## In₂GaAlO₆ [Cm], +1.5% [010] uniaxial strain
MACE-MPA-0 (machine-learned potential) results
volume: 12 Å³ per atom

## Co₂Pd₂SiGe [P-6m2]
PET-OMat-S (machine-learned potential) results
remark: not the ground state; without LO-TO splitting
top optical phonon: 313 cm⁻¹

## TaVC [P3m1]
PBEsol results
density of states within about 0.2 eV of the Fermi level: 0.394 states/eV per atom
mean Fermi velocity: 2.583 10⁵ m/s

## Re [P6₃/mmc], +1% [0001] uniaxial strain
PET-MAD-S 1.6 (machine-learned potential) results
lowest optical phonon at the zone centre (negative if imaginary): 79.31 cm⁻¹

## NbWS₄ [P-6m2], +1% (0001) biaxial strain
GFN1-xTB (tight binding) results
density of states within about 0.2 eV of the Fermi level: 0.762 states/eV per atom
energy relative to the unstrained cell: 2.156 meV/atom
mean in-plane stress, positive in tension: 1.826 GPa

## CsNbF₆ [R-3], under uniaxial strain of -1.5% in the [0001] direction, other dimensions fixed
MACE-MPA-0 (machine-learned potential) results
remark: doubtful
energy relative to the unstrained cell: 0.474 meV/atom
uniaxial stress, positive in tension: -0.481 GPa

## YSc₄GaN₆ [P4mm], -2% [001] uniaxial strain
PBEsol results
volume: 11 Å³ per atom

## SiSn [P-3m1]
PBE results
elastic constant C33: 109.0 GPa
elastic constant C44: 22.56 GPa
Poisson's ratio (Hill average): 0.321
Vickers hardness (empirical estimate): 3.048 GPa
longitudinal speed of sound in a polycrystal: 4.156 km/s
transverse speed of sound in a polycrystal: 2.136 km/s